formula	space group	method	ΔE$_{f}$ [eV per atom]
Ca$_{5}$In$_{2}$	R$\bar{3}$m	r2SCAN meta-GGA	-0.4